Computed values

At the B2GP-PLYP-D3(BJ)//ωB97X-D3(BJ) level, the gas-phase dissociative electron attachment e⁻ + Ir(OAc)3 → Ir(OAc)2⁻ + OAc (remark: not checked against measurements) shows a thermodynamic threshold energy at 0 K of 2.07 eV.

At the CCSD(T)//ωB97X-D3(BJ) level, the gas-phase dissociative ionization e⁻ + SiF2(OEt) → SiF(OEt)⁺ + F + 2 e⁻ (remark: not checked against measurements) shows a thermodynamic threshold energy at 0 K of 13.88 eV.

At the CCSD(T)//ωB97X-D3(BJ) level, the gas-phase dissociative ionization e⁻ + InH2(OiPr) → InH(OiPr)⁺ + H + 2 e⁻ (remark: not checked against measurements) shows a thermodynamic threshold energy at 0 K of 9.67 eV.

According to B2GP-PLYP-D3(BJ)//ωB97X-D3(BJ), gas-phase dissociative attachment (e + Hf(SiCl3)Cl3 → SiCl3 + HfCl3⁻) (remark: not checked against measurements) has a thermodynamic threshold energy at 0 K of 1.55 eV.

According to r2SCAN-D4//ωB97X-D3(BJ), the gas-phase dissociative ionization e⁻ + SnCl3(StBu) → SnCl2(StBu)⁺ + Cl + 2 e⁻ (remark: not checked against measurements) has a thermodynamic threshold energy at 0 K of 11.13 eV.

At the PBE0-D3(BJ)//ωB97X-D3(BJ) level, gas-phase negative ion formation via e⁻ + SnH2Br → SnHBr + H⁻ (remark: not checked against measurements) shows a thermodynamic threshold energy at 0 K of 1.00 eV.

At the B2GP-PLYP-D3(BJ)//ωB97X-D3(BJ) level, the gas-phase ion-pair formation e⁻ + GeH3(OtBu) → GeH3⁻ + OtBu⁺ (rearranged) + e⁻ (remark: not checked against measurements) shows a thermodynamic threshold energy at 0 K of 8.11 eV.

According to CCSD(T)//ωB97X-D3(BJ), the gas-phase dissociative electron attachment e⁻ + BClI → BI⁻ + Cl (remark: not checked against measurements) has a thermodynamic threshold energy at 0 K of 3.00 eV.

According to ωB97M-V//ωB97X-D3(BJ), the ionizing collision of an electron with a free TiF4(OH2) molecule producing TiF3(OH2) + F⁺ + 2e (remark: not checked against measurements) has a thermodynamic threshold energy at 0 K of 22.74 eV.

According to ωB97M-V//ωB97X-D3(BJ), the gas-phase dissociative ionization e⁻ + Ru(N2) → Ru⁺ + N2 + 2 e⁻ (remark: not checked against measurements; an atom's spin-orbit lowering may be too small) has a thermodynamic threshold energy at 0 K of 7.46 eV.

According to r2SCAN-D4//ωB97X-D3(BJ), the electron-induced heterolytic cleavage HfCl2(NH2)2 → HfCl(NH2)2⁺ + Cl⁻ in the gas phase (remark: not checked against measurements) has a thermodynamic threshold energy at 0 K of 8.25 eV.

According to PBE0-D3(BJ)//ωB97X-D3(BJ), the process e⁻ + Co(SiH3)(CO)3 → Co(CO)3 + SiH3⁻ (dissociative attachment, gas phase) (remark: not checked against measurements; the double hybrid and the other functionals disagree) has a thermodynamic threshold energy at 0 K of 0.64 eV.

According to r2SCAN-D4//ωB97X-D3(BJ), the PO(OH)⁺ + OH⁻ channel in the electron-impact ion-pair dissociation of gas-phase PO(OH)2 (remark: not checked against measurements) has a thermodynamic threshold energy at 0 K of 11.63 eV.

At the r2SCAN-D4//ωB97X-D3(BJ) level, the gas-phase dissociative electron attachment e⁻ + SiH3(dmp) → SiH2(dmp) + H⁻ (dmp: 3-dimethylaminopropyl) (remark: not checked against measurements) shows a thermodynamic threshold energy at 0 K of 2.93 eV.

According to B2GP-PLYP-D3(BJ)//ωB97X-D3(BJ), the gas-phase dissociative electron attachment e⁻ + SbMe2(NCO) → SbMe2 + NCO⁻ (remark: not checked against measurements) has a thermodynamic threshold energy at 0 K of 0.04 eV.

According to r2SCAN-D4//ωB97X-D3(BJ), the SnH2⁺ (weakly bound cluster of fragments) + AsH3 + 2e⁻ product channel of electron collisions with SnH2(AsH3) in the gas phase (remark: not checked against measurements) has a thermodynamic threshold energy at 0 K of 8.40 eV.

At the ωB97M-V//ωB97X-D3(BJ) level, the gas-phase electron–AlH2(OH) collision process yielding the AlH(OH)⁺ fragment ion, a neutral H atom and 2 free electrons (remark: not checked against measurements) shows a thermodynamic threshold energy at 0 K of 10.58 eV.

According to PBE0-D3(BJ)//ωB97X-D3(BJ), the gas-phase dissociative ionization e⁻ + Fe(C4H6)(CO)3 → Fe(CO)3⁺ + 1,3-C4H6 + 2 e⁻ (ligand: butadiene) (remark: not checked against measurements) has a thermodynamic threshold energy at 0 K of 9.34 eV.

At the r2SCAN-D4//ωB97X-D3(BJ) level, the gas-phase dissociative electron attachment e⁻ + TeMe(SMe) → TeMe + SMe⁻ (remark: not checked against measurements) shows a thermodynamic threshold energy at 0 K of 0.39 eV.

According to PBE0-D3(BJ)//ωB97X-D3(BJ), the ionizing collision of an electron with a free GaH2(NiPr2) molecule producing GaH(NiPr2) + H⁺ + 2e (remark: not checked against measurements) has a thermodynamic threshold energy at 0 K of 16.95 eV.

At the ωB97M-V//ωB97X-D3(BJ) level, the gas-phase ion-pair formation e⁻ + FeCpH(CO) → FeCp(CO)⁺ + H⁻ + e⁻ (remark: not checked against measurements; a ground state's spin is unsure) shows a thermodynamic threshold energy at 0 K of 8.47 eV.

At the CCSD(T)//ωB97X-D3(BJ) level, the gas-phase dissociative ionization e⁻ + MoO2Cl(OMe) → MoO2(OMe) + Cl⁺ + 2 e⁻ (remark: not checked against measurements; some of this molecule's thresholds have a large triples correction) shows a thermodynamic threshold energy at 0 K of 17.19 eV.

According to CCSD(T)//ωB97X-D3(BJ), the gas-phase dissociative electron attachment e⁻ + CS2 → CS⁻ + S (remark: not checked against measurements) has a thermodynamic threshold energy at 0 K of 4.41 eV.

According to CCSD(T)//ωB97X-D3(BJ), the gas-phase ion-pair formation e⁻ + RuMe(CO)2 → Ru(CO)2⁺ + CH3⁻ + e⁻ (remark: not checked against measurements) has a thermodynamic threshold energy at 0 K of 9.66 eV.

According to B2GP-PLYP-D3(BJ)//ωB97X-D3(BJ), the gas-phase electron–InHCl2 collision process yielding the InCl2⁺ fragment ion, a neutral H atom and 2 free electrons (remark: not checked against measurements) has a thermodynamic threshold energy at 0 K of 10.87 eV.

At the r2SCAN-D4//ωB97X-D3(BJ) level, gas-phase negative ion formation via e⁻ + RhCl(PF3) → Rh(PF3) + Cl⁻ (remark: not checked against measurements; a ground state's spin is unsure) shows a thermodynamic threshold energy at 0 K of -0.18 eV.

At the r2SCAN-D4//ωB97X-D3(BJ) level, the gas-phase ion-pair formation e⁻ + AsCl2(SMe) → AsCl(SMe)⁺ + Cl⁻ + e⁻ (remark: not checked against measurements) shows a thermodynamic threshold energy at 0 K of 7.19 eV.

According to ωB97M-V//ωB97X-D3(BJ), the gas-phase dissociative ionization e⁻ + GaMe(NH2) → GaMe⁺ + NH2 + 2 e⁻ (remark: not checked against measurements) has a thermodynamic threshold energy at 0 K of 9.87 eV.

According to r2SCAN-D4//ωB97X-D3(BJ), the gas-phase dissociative ionization e⁻ + Rh(CO)2(NO) → Rh(CO)(NO)⁺ + CO + 2 e⁻ (remark: not checked against measurements; the double hybrid and the other functionals disagree) has a thermodynamic threshold energy at 0 K of 9.86 eV.

According to PBE0-D3(BJ)//ωB97X-D3(BJ), the gas-phase dissociative ionization e⁻ + Rh(allyl)(CO)3 → Rh(CO)3 + allyl⁺ + 2 e⁻ (remark: not checked against measurements) has a thermodynamic threshold energy at 0 K of 10.39 eV.

According to r2SCAN-D4//ωB97X-D3(BJ), the gas-phase ion-pair formation e⁻ + SiMe2(NHMe) → SiMe(NHMe)⁺ + CH3⁻ + e⁻ (remark: not checked against measurements) has a thermodynamic threshold energy at 0 K of 9.71 eV.

At the r2SCAN-D4//ωB97X-D3(BJ) level, the gas-phase dissociative electron attachment e⁻ + SnMeCl3 → SnMeCl2⁻ + Cl (remark: not checked against measurements) shows a thermodynamic threshold energy at 0 K of 0.70 eV.